P_Ga in tetragonal Ga2 S2 Te1 in #109 (1 out of 12) was studied in HSE06, where its a-axis lattice constant equals 7.204 angstrom, its lattice parameter c equals 10.35 angstrom, its average nearest-neighbor distance at the 4-coordinate dopant site equals 2.517 angstrom and its lattice volume change on a per-atom basis equals 1.684 %. Within r2SCAN, SrMn2C2 in I4/mmm is found to have a calculated band gap of 0.0 eV. A neutral Mg vacancy (site 4 of 5) in anti-B-sesquioxide-type Mg3N2 in C2/m (45-atom cell, Mg-rich) was studied in PBEsol, where its defect formation enthalpy ΔHf equals 4.6 eV. Within r2SCAN+rVV10, In_Mo (site 4 of 4) in orthorhombic Mo2 S3 Te1 in #25 (1 out of 8) is found to have a calculated largest gap near EF of 0.519 eV and a calculated gap between the highest occupied and lowest unoccupied levels of 0.000 eV. rhombohedral Bi2 Hg1 Sn1 in #166 was studied in OFR2 (remark: doubtful: it includes the strain energy of another functional's geometry), where its ΔHf equals 0.1 eV atom⁻¹. Within HISS+SOC, orthorhombic Cd3 Mg2 S5 in #44 is found to have a calculated min. direct gap of 3.219 eV. Within HSE06, a neutral Pd-on-Y antisite in YPd4Al3 in R-3m (32-atom cell, from the pure elements) (remark: doubtful: it includes the strain energy of another functional's geometry) is found to have a defect formation enthalpy ΔHf of 2.0 eV. Within PET-OMAD-S (machine-learned potential), Ta4MoC4 in I4/m is found to have an arithmetic mean of the Voigt and Reuss shear moduli of 149.0 GPa, a polycrystalline Young's modulus (Hill) of 378.4 GPa, a c11 of 485.6 GPa, a c12 of 201.7 GPa, a c13 of 113.8 GPa and a c33 of 638.7 GPa. Within r2SCAN, neutral Au_Pd (next to 4 Au, 6 Pd and 2 Sb) in monoclinic Au2 Pd5 Sb1 in #12 (periodic cell with 32 atoms) is found to have a density of states within about 0.4 eV of the Fermi energy of 0.411 states/eV per atom. monoclinic Al1 In3 P3 Sb1 in #6 was studied in evGW0@r2SCAN, where its calculated largest gap near EF equals 0.509 eV and its calculated gap between the highest occupied and lowest unoccupied levels equals 0.509 eV. Within r2SCAN+D3(BJ)-ATM, neutral V_C (5-fold site) in rhombohedral C5 Ti4 Zr2 in #166 (33-atom supercell, referenced to the pure elements) is found to have a defect formation enthalpy ΔHf of 2.6 eV. Within r2SCAN, a (110)-oriented tetragonal In5 Sc4 Ti1 surface in #123 (8.8 Å thin film) (remark: doubtful) is found to have a surface energy γ of 1.1 J m-2. Within HISS, a neutral Hf vacancy in HfIr3B4 in P-3 (48-atom cell) is found to have a density of states within about 0.4 eV of the Fermi energy of 0.132 states/eV per atom. Within r2SCAN, neutral V_Cu (7-fold site) in monoclinic Cu7 Sc3 Zn2 in #12 (periodic cell with 36 atoms) is found to have a density of states within about 0.4 eV of the Fermi energy of 0.628 states/eV per atom. monoclinic Lu3 Si4 Y1 in #8 was studied in r2SCAN+SOC, where its ΔHf equals -0.9 eV atom⁻¹. Within r2SCAN+SOC, monoclinic Mo1 Nb6 in #12 is found to have a mean atomic volume of 18 Å3/atom.